Relaxed structures from a DFT study of an N vacancy near the interface of Si3N4 on the polar faces of Al0.25Ga0.75N

They can include metastable forms and reference structures, such as a clean host or a free molecule. Learned potentials proposed many of the starting structures, and made any amorphous part.

A reaction's end (Al20Ga55H22N145Si50, charge +2), relaxed in r2SCAN:
292
Lattice="11.4786 0 0 -0.4415 11.4701 0 -0.3003 -0.2072 23.7841" pbc="T T T"
H 7.262 10.346 0.011
N 10.19 1.207 0.472
N 0.022 6.635 0.519
N 9.175 4.409 0.671
N 6.099 5.029 0.736
N 6.988 1.99 0.779
N 3.836 2.716 0.811
N 0.733 3.522 0.822
N 2.129 8.932 0.8
N 10.559 9.69 0.809
N 4.304 11.091 0.769
N 1.633 0.433 0.949
N 8.294 7.377 0.908
N 5.248 8.074 0.856
N 7.464 10.438 0.997
Ga 8.743 2.498 1.225
Al 0.385 1.678 1.345
N 3.084 5.817 1.265
Ga 1.712 7.129 1.303
Ga 10.12 7.872 1.314
Al 9.244 10.979 1.297
Ga 6.533 0.29 1.411
Ga 3.363 0.892 1.421
Ga 5.691 3.197 1.377
Ga 2.535 3.995 1.41
Ga 10.939 4.877 1.385
Ga 7.845 5.574 1.429
Al 4.853 6.306 1.37
Al 0.829 10.208 1.4
Ga 6.993 8.653 1.526
Ga 3.906 9.351 1.477
N 8.787 2.522 3.244
Al 3.054 5.847 3.225
N 9.227 10.944 3.221
N 0.353 1.768 3.268
N 5.656 3.334 3.344
N 10.967 4.853 3.304
N 4.868 6.356 3.325
N 10.1 7.848 3.281
N 0.86 10.084 3.314
N 6.525 0.216 3.363
N 3.491 0.965 3.375
N 2.57 4.044 3.398
N 7.825 5.551 3.358
N 1.713 7.147 3.352
N 6.945 8.624 3.439
N 3.894 9.325 3.405
Ga 1.681 0.456 3.9
Ga 10.09 1.247 3.929
Ga 6.997 2.022 3.916
Ga 9.199 4.288 3.938
Ga 10.543 9.657 3.916
Ga 3.908 2.76 3.97
Ga 0.796 3.528 3.951
Al 6.087 5.063 3.952
Ga -0.04 6.615 3.974
Ga 8.327 7.349 3.958
Al 5.216 8.092 3.992
Al 2.137 8.871 3.982
Ga 7.455 10.446 3.954
Ga 4.346 11.154 4.018
N 6.083 5.048 5.845
N 1.693 0.47 5.882
N 10.089 1.232 5.885
N 6.98 1.968 5.892
N 3.899 2.759 5.92
N 0.774 3.558 5.914
N 9.253 4.305 5.892
N -0.018 6.558 5.932
N 8.33 7.361 5.899
N 5.173 8.124 5.879
N 2.167 8.854 5.89
N 10.534 9.655 5.872
N 7.416 10.46 5.909
N 4.369 11.128 5.973
H 3.038 5.901 6.147
Al 6.548 0.22 6.531
Ga 8.755 2.502 6.515
Ga 5.677 3.256 6.548
Al 10.973 4.808 6.534
Ga 7.887 5.56 6.498
Ga 10.093 7.889 6.535
Ga 6.99 8.66 6.506
Al 3.892 9.376 6.533
Ga 9.204 10.92 6.544
Ga 3.456 0.938 6.569
Ga 0.36 1.716 6.565
Ga 2.515 3.841 6.618
Ga 4.909 6.367 6.582
Al 1.613 7.212 6.561
Ga 0.813 10.17 6.556
N 6.534 0.218 8.43
N 10.99 4.792 8.419
N 7.819 5.554 8.425
N 1.723 7.098 8.394
N 6.939 8.626 8.441
N 3.919 9.331 8.412
N 3.42 1.005 8.522
N 0.415 1.704 8.525
N 8.755 2.503 8.45
N 5.628 3.286 8.492
N 2.607 4.004 8.504
N 4.823 6.317 8.485
N 10.104 7.91 8.468
N 0.845 10.192 8.519
N 9.21 10.914 8.489
Ga 9.192 4.309 9.041
Ga 8.31 7.361 9.026
Ga 10.079 1.233 9.122
Ga 6.984 1.994 9.106
Al 3.913 2.744 9.136
Al 6.115 5.021 9.077
Ga 3.015 5.819 9.116
Ga -0.059 6.599 9.054
Al 5.221 8.11 9.056
Ga 2.157 8.877 9.143
Ga 7.426 10.412 9.095
Ga 4.313 11.138 9.081
Al 1.714 0.455 9.183
Ga 0.813 3.512 9.171
Ga 10.554 9.697 9.206
N 8.342 7.38 10.925
N 5.208 8.087 10.925
N 3.903 2.762 11.016
N 9.192 4.313 10.954
N 6.127 4.999 10.954
N 2.964 5.838 11.041
N -0.018 6.64 10.958
N 7.428 10.411 11.046
N 4.261 11.049 11.01
N 1.682 0.451 11.094
N 10.066 1.294 11.057
N 7.038 1.982 11.065
N 0.815 3.492 11.145
N 2.181 8.805 11.088
N 10.556 9.754 11.211
Ga 6.463 0.169 11.603
Al 8.785 2.579 11.591
Ga 10.961 4.866 11.551
Ga 7.86 5.621 11.601
Ga 4.784 6.272 11.576
Ga 10.095 7.903 11.617
Ga 6.985 8.598 11.577
Al 3.929 9.271 11.632
Ga 3.468 0.962 11.732
Al 0.348 1.698 11.672
Ga 5.671 3.225 11.658
Al 1.668 7.07 11.692
Ga 2.604 4.052 11.805
Ga 9.126 11.025 11.778
Ga 0.94 10.116 11.89
H 0.222 1.497 13.244
H 3.678 1.111 13.299
N 6.094 0.015 13.428
N 8.942 2.945 13.392
N 10.792 5.2 13.464
N 8.074 5.77 13.506
N 5.008 6.111 13.462
N 9.993 7.817 13.501
N 6.981 8.282 13.455
N 1.395 7.149 13.553
N 4.059 8.695 13.564
N 5.58 3.14 13.734
N 2.956 4.278 13.664
N 9.026 -0.009 13.803
N 1.574 9.829 13.815
H -0.018 4.532 13.889
Si 9.145 4.564 13.95
H 6.552 3.393 13.952
Si 8.396 7.416 14.017
H 4.26 9.627 13.967
Si -0.213 6.84 14.127
Si 5.49 7.619 14.054
Si 4.558 4.657 14.224
H 0.446 2.648 14.302
Si 2.383 8.341 14.326
H 9.325 10.967 14.361
Si 5.621 1.345 14.47
Si 6.961 11.178 14.489
Si 8.845 1.72 14.574
N 0.552 3.39 15.005
Si 2.174 3.896 15.128
Si 0.897 10.605 15.111
N 7.27 1.38 15.155
N 1.528 0.807 15.375
N 10.671 10.647 15.53
N 9.202 4.317 15.615
N 3.376 2.739 15.71
N 8.466 7.856 15.719
N 4.663 0.465 15.774
N 10.1 1.835 15.773
N 5.69 7.651 15.761
N 6.588 10.172 15.789
N -0.381 6.792 15.874
Si 10.619 3.456 16.036
N 4.715 4.837 15.951
N 2.807 8.045 16.011
Si -0.097 0.806 16.137
Si 3.025 1.177 16.143
H 9.039 5.109 16.224
N 1.953 5.253 16.249
Si 7.037 8.585 16.301
N 1.285 10.022 16.749
Si 4.544 3.344 16.845
Si 9.807 7.584 16.754
Si 4.372 7.928 16.753
Si 5.27 10.86 16.781
H 6.434 2.071 16.932
Si 0.503 5.75 17.008
Si 3.445 5.394 17.057
Si -0.367 10.194 17.15
N 4.246 9.574 17.39
N 11.08 4.208 17.476
Si 2.509 9.167 17.453
N 5.703 2.366 17.586
H 6.811 6.042 17.691
N 2.595 1.349 17.791
N 10.303 8.913 17.798
N -0.143 0.311 17.862
N 9.401 6.431 17.944
N 6.86 0.116 18.032
N 4.054 6.701 17.957
N 7.085 8.762 18.012
N 3.496 4.005 18.06
H 2.028 0.614 18.187
N 0.609 6.743 18.447
H 8.762 2.137 18.476
Si 7.929 5.989 18.645
Si 7.376 10.355 18.737
Si 2.664 2.732 18.788
Si 10.067 3.882 18.912
Si 5.928 1.268 19.006
N 9.643 2.202 18.983
N 8.359 4.424 19.194
Si 10.568 6.51 19.226
N 2.109 8.849 19.192
Si 10.359 0.679 19.27
N 8.98 10.666 19.367
Si 10.114 9.293 19.499
Si 6.5 8.121 19.571
Si 4.275 6.279 19.674
N 4.981 -0.065 19.81
N 1.288 3.026 19.82
Si 1.609 7.268 19.789
N 10.931 4.978 19.944
N 3.79 2.309 19.993
N 5.429 4.905 20.025
N 2.567 5.859 20.138
N 7.496 6.858 20.102
N 4.893 7.922 20.131
N 6.391 2.473 20.232
N 9.902 7.768 20.177
N 6.639 9.75 20.176
Si 7.11 4.036 20.278
N 2.141 0.314 20.364
Si 1.715 10.06 20.435
Si 1.132 4.655 20.461
N -0.028 9.882 20.464
Si 3.773 0.742 20.639
Si 4.889 3.372 20.598
Si 4.782 9.731 20.653
Si 1.125 1.592 20.898
N 10.986 0.933 20.997
H -0.388 10.696 20.978
Si 8.688 7.374 21.315
N 0.708 7.372 21.421
H 0.17 8.239 21.376
N 3.137 9.871 21.537
Si 7.262 10.086 21.769
N 8.366 0.278 22.013
N 7.351 4.313 22.023
N 0.789 4.834 22.192
N 9.54 6.025 22.212
N 8.203 8.738 22.189
H 7.557 0.83 22.321
N 4.075 0.941 22.322
N 4.501 3.657 22.262
N 5.532 10.14 22.268
Si 9.804 1.253 22.351
N 1.662 2.293 22.392
N 10.105 3.036 22.371
H 5.471 6.148 22.388
Si -0.177 6.241 22.465
Si 8.957 4.404 22.671
Si 5.778 4.749 22.756
Si 4.051 10.827 22.795
Si 3.422 2.409 22.865
Si 0.358 3.346 22.871
H 5 7.982 23.624
H 1.907 8.739 23.561
H 10.204 9.458 23.568
H 7.938 7.341 23.679

A reaction's end (Al20Ga55H22N145Si50, charge +2), relaxed in r2SCAN:
292
Lattice="11.4786 0 0 -0.4415 11.4701 0 -0.3003 -0.2072 23.7841" pbc="T T T"
H 7.264 10.337 0.013
N 10.185 1.204 0.475
N 0.009 6.635 0.507
N 9.171 4.405 0.667
N 6.088 5.021 0.746
N 6.991 1.981 0.772
N 3.838 2.707 0.802
N 0.721 3.516 0.811
N 2.128 8.946 0.788
N 10.556 9.691 0.81
N 4.304 11.086 0.77
N 1.63 0.437 0.941
N 8.286 7.379 0.901
N 5.234 8.051 0.904
N 7.46 10.429 1
Ga 8.744 2.493 1.231
Al 0.378 1.675 1.35
N 3.058 5.812 1.255
Al 4.808 6.273 1.272
Ga 1.684 7.156 1.274
Ga 10.113 7.876 1.316
Al 9.24 10.979 1.304
Ga 6.533 0.284 1.415
Ga 3.359 0.887 1.425
Ga 5.69 3.174 1.377
Ga 2.521 3.957 1.393
Ga 10.935 4.876 1.385
Ga 7.852 5.576 1.42
Al 0.822 10.217 1.403
Ga 6.999 8.651 1.54
Ga 3.894 9.362 1.492
N 8.791 2.523 3.244
Al 2.929 5.822 3.17
N 9.227 10.948 3.225
N 0.355 1.77 3.268
N 5.663 3.321 3.336
N 10.976 4.859 3.299
N 7.844 5.557 3.345
N 1.685 7.17 3.316
N 10.093 7.856 3.28
N 0.86 10.092 3.313
N 6.525 0.209 3.364
N 3.49 0.973 3.373
N 2.562 4.025 3.364
N 4.83 6.344 3.438
N 6.949 8.625 3.445
N 3.887 9.337 3.412
Ga 1.682 0.463 3.918
Ga 10.099 1.25 3.945
Ga 7.009 2.006 3.93
Ga 9.221 4.285 3.95
Ga 10.545 9.665 3.927
Ga 3.909 2.762 3.995
Ga 0.796 3.524 3.979
Al 6.187 4.985 3.981
Ga -0.056 6.622 3.987
Ga 8.336 7.355 3.98
Al 5.236 8.19 4.043
Al 2.128 8.88 3.996
Ga 7.465 10.455 3.974
Ga 4.341 11.176 4.04
H 4.481 6.14 4.4
N 6.092 5.056 5.848
N 1.7 0.474 5.887
N 10.111 1.245 5.892
N 6.993 1.965 5.894
N 3.9 2.779 5.925
N 0.817 3.587 5.922
N 9.26 4.315 5.894
N -0.008 6.569 5.932
N 8.338 7.365 5.908
N 5.165 8.106 5.901
N 2.167 8.85 5.893
N 10.539 9.662 5.875
N 7.419 10.455 5.919
N 4.367 11.136 5.983
Al 6.55 0.219 6.542
Ga 8.768 2.508 6.522
Ga 5.679 3.26 6.55
Al 10.992 4.813 6.536
Ga 7.875 5.569 6.515
Ga 10.105 7.895 6.547
Ga 6.976 8.641 6.526
Al 3.892 9.375 6.546
Ga 3.453 0.98 6.579
Ga 0.4 1.758 6.572
Ga 2.616 4.109 6.558
Ga 4.696 6.28 6.59
Al 1.662 7.172 6.563
Ga 0.821 10.172 6.565
Ga 9.212 10.93 6.553
N 6.539 0.222 8.436
N 10.995 4.799 8.42
N 7.827 5.559 8.436
N 1.728 7.104 8.408
N 3.922 9.335 8.421
N 3.426 1.012 8.527
N 0.423 1.712 8.529
N 8.761 2.509 8.454
N 5.636 3.291 8.493
N 2.617 4.019 8.503
N 4.827 6.32 8.511
N 10.109 7.917 8.475
N 6.945 8.63 8.454
N 0.85 10.199 8.524
N 9.216 10.921 8.494
Ga 9.202 4.315 9.044
Ga 8.315 7.365 9.034
Ga 10.091 1.242 9.122
Ga 6.987 2.002 9.108
Al 3.908 2.761 9.125
Al 6.116 5.031 9.078
Ga 3.02 5.818 9.137
Ga -0.051 6.604 9.057
Al 5.224 8.104 9.056
Ga 2.16 8.879 9.148
Ga 7.432 10.417 9.1
Ga 4.314 11.145 9.084
Al 1.721 0.464 9.184
Ga 0.841 3.524 9.154
Ga 10.56 9.703 9.211
N 8.346 7.385 10.933
N 5.212 8.093 10.931
N 3.907 2.768 11.014
N 9.198 4.316 10.958
N 6.132 5.002 10.959
N -0.015 6.645 10.964
N 4.265 11.054 11.014
N 1.688 0.457 11.098
N 10.072 1.299 11.058
N 7.043 1.985 11.068
N 0.821 3.498 11.141
N 2.966 5.846 11.062
N 2.183 8.811 11.095
N 7.434 10.415 11.051
N 10.561 9.759 11.216
Ga 10.968 4.868 11.549
Ga 6.468 0.172 11.602
Al 8.79 2.582 11.592
Ga 7.864 5.623 11.601
Ga 4.789 6.276 11.578
Ga 10.1 7.907 11.621
Ga 6.987 8.602 11.581
Al 3.933 9.275 11.633
Ga 3.475 0.971 11.729
Al 0.354 1.707 11.669
Ga 5.674 3.229 11.654
Al 1.671 7.075 11.699
Ga 2.607 4.056 11.805
Ga 9.132 11.031 11.777
Ga 0.945 10.123 11.89
H 0.228 1.5 13.243
H 3.7 1.121 13.301
N 6.096 0.009 13.429
N 8.943 2.945 13.395
N 10.795 5.2 13.466
N 8.077 5.771 13.509
N 5.011 6.109 13.467
N 9.995 7.82 13.507
N 6.982 8.283 13.461
N 1.396 7.151 13.561
N 4.06 8.694 13.57
N 5.581 3.139 13.737
N 2.958 4.274 13.669
N 9.027 -0.007 13.806
N 1.577 9.832 13.82
H -0.015 4.534 13.888
Si 9.148 4.565 13.95
H 6.554 3.391 13.956
Si 8.398 7.416 14.017
H 4.263 9.627 13.971
Si -0.212 6.841 14.128
Si 5.491 7.618 14.056
Si 4.56 4.654 14.225
H 0.445 2.647 14.304
Si 2.384 8.343 14.328
H 9.325 10.969 14.361
Si 5.615 1.342 14.463
Si 6.961 11.177 14.49
Si 8.842 1.72 14.575
N 0.552 3.387 15.011
Si 2.175 3.893 15.129
Si 0.895 10.604 15.113
N 7.266 1.379 15.157
N 1.525 0.805 15.381
N 10.669 10.645 15.536
N 9.203 4.317 15.616
N 3.374 2.735 15.718
N 8.467 7.854 15.722
N 4.661 0.46 15.776
N 10.095 1.834 15.779
N 5.69 7.648 15.766
N 6.589 10.17 15.792
N -0.38 6.789 15.878
Si 10.618 3.454 16.036
N 4.716 4.832 15.956
N 2.807 8.043 16.016
Si -0.1 0.805 16.139
Si 3.025 1.172 16.146
H 9.043 5.112 16.222
N 1.953 5.248 16.255
Si 7.037 8.583 16.299
Si 4.544 3.34 16.847
Si 9.807 7.581 16.754
Si 4.372 7.926 16.755
N 1.284 10.022 16.754
Si 5.268 10.857 16.778
H 6.43 2.062 16.929
Si 0.503 5.746 17.008
Si 3.447 5.389 17.058
Si -0.367 10.192 17.153
N 4.246 9.572 17.396
N 11.077 4.205 17.479
Si 2.51 9.165 17.452
N 5.703 2.36 17.589
H 6.806 6.035 17.689
N 2.598 1.342 17.796
N 10.303 8.909 17.802
N -0.146 0.309 17.867
N 9.398 6.429 17.945
N 6.862 0.111 18.034
N 4.054 6.697 17.959
N 7.085 8.758 18.014
N 3.5 4.001 18.067
H 2.023 0.611 18.189
H 8.766 2.131 18.463
N 0.606 6.737 18.451
Si 7.926 5.985 18.642
Si 7.375 10.349 18.738
Si 2.661 2.729 18.787
Si 10.065 3.878 18.911
Si 5.932 1.262 19.004
N 9.636 2.197 18.988
N 8.355 4.421 19.196
Si 10.564 6.506 19.225
N 2.108 8.844 19.194
Si 10.355 0.675 19.27
N 8.977 10.66 19.373
Si 10.112 9.289 19.5
Si 6.497 8.116 19.568
Si 4.27 6.277 19.673
N 4.981 -0.069 19.813
N 1.281 3.021 19.817
Si 1.607 7.264 19.788
N 10.926 4.974 19.946
N 3.777 2.308 20.004
N 5.426 4.904 20.037
N 2.564 5.855 20.141
N 7.491 6.851 20.101
N 4.891 7.917 20.134
N 6.385 2.47 20.233
N 9.898 7.763 20.179
N 6.636 9.744 20.177
Si 7.104 4.034 20.275
N 2.138 0.307 20.366
Si 1.712 10.054 20.435
Si 1.128 4.65 20.456
N -0.03 9.875 20.47
Si 3.77 0.737 20.636
Si 4.884 3.367 20.597
Si 4.779 9.723 20.653
Si 1.122 1.586 20.894
N 10.982 0.928 20.998
H -0.39 10.69 20.982
Si 8.682 7.367 21.312
N 0.704 7.367 21.422
H 0.169 8.237 21.378
N 3.133 9.862 21.539
Si 7.258 10.076 21.77
N 8.362 0.268 22.018
N 7.344 4.31 22.026
N 0.783 4.829 22.19
N 9.531 6.016 22.207
N 8.195 8.726 22.194
H 7.555 0.817 22.336
N 4.075 0.931 22.321
Si 9.8 1.245 22.349
N 4.497 3.651 22.265
N 5.529 10.126 22.273
N 1.659 2.289 22.388
N 10.097 3.03 22.367
H 5.448 6.142 22.412
Si -0.187 6.235 22.454
Si 8.953 4.398 22.669
Si 5.775 4.736 22.75
Si 4.048 10.819 22.794
Si 3.418 2.397 22.856
Si 0.35 3.339 22.862
H 1.913 8.773 23.549
H 10.201 9.461 23.569
H 7.934 7.359 23.674
H 4.996 7.963 23.67

A reaction's end (Al20Ga55H22N145Si50, charge +2), relaxed in HSE06:
292
Lattice="11.4786 0 0 -0.4415 11.4701 0 -0.3003 -0.2072 23.7841" pbc="T T T"
H 7.286 10.342 0.013
N 10.193 1.208 0.472
N 0.022 6.636 0.512
N 9.175 4.41 0.668
N 6.099 5.029 0.732
N 6.991 1.99 0.8
N 3.836 2.716 0.807
N 0.736 3.523 0.818
N 2.128 8.933 0.808
N 10.562 9.69 0.82
N 4.307 11.087 0.763
N 8.297 7.38 0.911
N 5.25 8.073 0.865
N 1.635 0.432 0.966
N 7.469 10.435 1.001
Ga 8.746 2.499 1.227
Al 0.387 1.678 1.347
N 3.085 5.819 1.272
Ga 1.711 7.129 1.305
Ga 10.123 7.873 1.319
Al 9.248 10.981 1.306
Ga 6.536 0.285 1.412
Ga 3.369 0.892 1.42
Ga 5.69 3.2 1.377
Ga 2.538 3.996 1.411
Ga 10.941 4.878 1.379
Ga 7.844 5.576 1.426
Al 4.854 6.304 1.376
Al 0.829 10.209 1.414
Ga 6.995 8.652 1.532
Ga 3.906 9.35 1.48
N 8.791 2.523 3.246
Al 3.055 5.847 3.228
N 9.228 10.943 3.229
N 0.354 1.77 3.271
N 5.656 3.334 3.345
N 10.968 4.855 3.3
N 4.869 6.355 3.329
N 10.101 7.846 3.287
N 0.862 10.084 3.325
N 6.526 0.214 3.365
N 3.496 0.966 3.376
N 2.57 4.044 3.396
N 7.827 5.551 3.357
N 1.713 7.146 3.352
N 6.946 8.624 3.444
N 3.896 9.326 3.409
Ga 1.686 0.458 3.898
Ga 10.092 1.248 3.931
Ga 6.998 2.021 3.912
Ga 0.797 3.531 3.95
Ga 9.201 4.289 3.938
Ga 10.543 9.655 3.921
Ga 3.91 2.762 3.971
Al 6.09 5.062 3.953
Ga -0.039 6.613 3.977
Ga 8.327 7.348 3.962
Al 5.217 8.092 3.995
Al 2.141 8.868 3.986
Ga 7.454 10.446 3.958
Ga 4.348 11.153 4.021
N 6.085 5.048 5.848
N 1.695 0.471 5.882
N 10.09 1.231 5.886
N 6.981 1.968 5.891
N 3.9 2.758 5.921
N 0.776 3.558 5.915
N 9.255 4.304 5.893
N -0.018 6.558 5.934
N 8.329 7.36 5.903
N 5.176 8.122 5.882
N 2.168 8.853 5.893
N 10.535 9.654 5.876
N 7.418 10.459 5.912
N 4.37 11.127 5.976
H 3.035 5.901 6.141
Al 6.549 0.219 6.532
Ga 8.757 2.5 6.515
Ga 5.677 3.255 6.548
Al 10.975 4.807 6.536
Ga 7.889 5.558 6.499
Ga 10.092 7.889 6.538
Ga 6.989 8.661 6.508
Al 3.895 9.374 6.535
Ga 9.204 10.92 6.546
Ga 3.458 0.937 6.569
Ga 0.36 1.715 6.563
Ga 2.515 3.834 6.622
Ga 4.918 6.367 6.585
Al 1.609 7.215 6.566
Ga 0.814 10.171 6.555
N 6.535 0.217 8.432
N 10.99 4.79 8.421
N 7.819 5.552 8.427
N 1.723 7.097 8.397
N 6.939 8.625 8.443
N 3.92 9.329 8.414
N 3.422 1.003 8.521
N 0.415 1.703 8.523
N 8.755 2.502 8.45
N 5.628 3.285 8.492
N 2.607 4.004 8.505
N 4.822 6.316 8.486
N 10.104 7.909 8.47
N 0.844 10.19 8.517
N 9.21 10.912 8.491
Ga 9.192 4.306 9.041
Ga 8.308 7.359 9.028
Ga 10.08 1.232 9.12
Ga 6.984 1.994 9.105
Al 3.913 2.744 9.137
Al 6.115 5.02 9.08
Ga 3.016 5.819 9.117
Ga -0.059 6.597 9.054
Al 5.223 8.108 9.057
Ga 2.158 8.877 9.141
Ga 7.426 10.411 9.097
Ga 4.315 11.136 9.08
Al 1.715 0.454 9.179
Ga 0.815 3.509 9.17
Ga 10.555 9.696 9.208
N 8.34 7.378 10.926
N 5.208 8.083 10.927
N 3.904 2.761 11.016
N 9.194 4.312 10.955
N 6.126 4.996 10.956
N 2.963 5.837 11.041
N -0.019 6.638 10.959
N 4.264 11.045 11.009
N 1.682 0.447 11.089
N 10.065 1.293 11.053
N 7.037 1.98 11.064
N 0.816 3.492 11.14
N 2.178 8.804 11.086
N 7.428 10.409 11.05
N 10.554 9.753 11.212
Ga 6.464 0.167 11.606
Al 8.786 2.577 11.589
Ga 10.962 4.863 11.552
Ga 7.861 5.619 11.6
Ga 4.783 6.269 11.579
Ga 10.094 7.9 11.618
Ga 6.984 8.595 11.58
Al 3.927 9.265 11.627
Ga 3.468 0.958 11.724
Al 0.348 1.697 11.663
Ga 5.671 3.223 11.658
Al 1.666 7.07 11.693
Ga 2.604 4.051 11.805
Ga 9.126 11.027 11.777
Ga 0.939 10.114 11.888
H 0.23 1.487 13.235
H 3.671 1.106 13.297
N 6.099 0.028 13.433
N 8.944 2.944 13.389
N 10.796 5.195 13.465
N 8.077 5.763 13.504
N 5.009 6.1 13.464
N 9.987 7.808 13.502
N 6.977 8.27 13.457
N 1.388 7.153 13.554
N 4.056 8.686 13.562
N 5.577 3.135 13.741
N 2.952 4.278 13.666
N 9.026 -0.001 13.808
N 1.571 9.829 13.814
H -0.02 4.529 13.894
Si 9.151 4.561 13.945
H 6.546 3.392 13.958
Si 8.393 7.406 14.018
H 4.26 9.615 13.963
Si -0.218 6.837 14.125
Si 5.487 7.61 14.053
Si 4.552 4.649 14.229
H 0.456 2.643 14.318
Si 2.379 8.343 14.324
H 9.323 10.979 14.366
Si 5.625 1.353 14.476
Si 6.961 11.19 14.495
Si 8.85 1.725 14.576
N 0.557 3.39 15.012
Si 2.176 3.903 15.134
Si 0.9 10.606 15.112
N 7.274 1.385 15.161
N 1.532 0.806 15.38
N 10.676 10.652 15.53
N 9.205 4.311 15.608
N 3.375 2.745 15.711
N 8.462 7.851 15.719
N 4.666 0.476 15.774
N 10.108 1.837 15.771
N 5.687 7.652 15.76
N 6.588 10.175 15.789
N -0.387 6.787 15.872
Si 10.622 3.457 16.034
N 4.704 4.837 15.956
N 2.807 8.046 16.01
Si -0.09 0.807 16.139
Si 3.029 1.183 16.145
H 9.039 5.099 16.218
N 1.947 5.253 16.257
Si 7.033 8.587 16.294
N 1.284 10.022 16.747
Si 4.536 3.346 16.85
Si 9.805 7.581 16.752
Si 4.372 7.932 16.751
Si 5.271 10.865 16.779
H 6.419 2.061 16.932
Si 0.491 5.75 17.009
Si 3.438 5.396 17.06
Si -0.367 10.196 17.149
Si 2.509 9.165 17.446
N 4.242 9.578 17.38
N 11.072 4.215 17.475
N 5.691 2.36 17.585
H 6.808 6.049 17.695
N 2.592 1.358 17.79
N 10.301 8.912 17.791
N -0.143 0.311 17.861
N 9.402 6.43 17.945
N 6.849 0.118 18.032
N 4.05 6.706 17.955
N 7.08 8.767 18.008
N 3.497 4.01 18.068
H 2.025 0.624 18.186
N 0.604 6.744 18.444
H 8.761 2.144 18.499
Si 7.93 5.993 18.647
Si 7.37 10.358 18.731
Si 2.668 2.733 18.793
Si 10.067 3.891 18.91
Si 5.914 1.274 19.005
N 9.652 2.209 18.982
N 8.359 4.43 19.197
Si 10.567 6.515 19.227
N 2.11 8.847 19.184
Si 10.362 0.682 19.269
N 8.977 10.67 19.357
Si 10.11 9.297 19.488
Si 6.499 8.124 19.565
Si 4.272 6.283 19.669
N 4.982 -0.065 19.81
N 1.294 3.033 19.823
Si 1.606 7.268 19.78
N 10.933 4.983 19.943
N 3.796 2.301 19.991
N 5.426 4.91 20.035
N 2.564 5.864 20.133
N 7.494 6.86 20.1
N 4.893 7.926 20.123
N 6.39 2.482 20.224
N 9.896 7.775 20.174
N 6.639 9.752 20.171
Si 7.104 4.048 20.277
N 2.138 0.316 20.357
N -0.026 9.885 20.446
Si 1.716 10.062 20.421
Si 1.133 4.663 20.459
Si 3.77 0.733 20.641
Si 4.89 3.369 20.598
Si 4.784 9.737 20.646
Si 1.128 1.597 20.894
N 10.989 0.935 20.997
H -0.384 10.698 20.96
Si 8.683 7.376 21.311
H 0.154 8.229 21.348
N 0.697 7.366 21.402
N 3.139 9.884 21.521
Si 7.263 10.084 21.764
N 8.374 0.27 22.019
N 7.349 4.317 22.021
N 0.786 4.834 22.189
N 9.536 6.025 22.207
N 8.194 8.733 22.189
H 7.563 0.828 22.302
N 4.071 0.938 22.323
N 4.501 3.651 22.261
N 5.533 10.141 22.258
Si 9.809 1.25 22.354
N 1.662 2.294 22.391
N 10.105 3.033 22.375
H 5.451 6.144 22.388
Si -0.184 6.237 22.454
Si 8.956 4.404 22.671
Si 5.774 4.747 22.75
Si 4.054 10.827 22.788
Si 3.421 2.407 22.861
Si 0.356 3.345 22.868
H 5.004 7.975 23.634
H 1.898 8.749 23.572
H 10.211 9.464 23.582
H 7.946 7.349 23.684
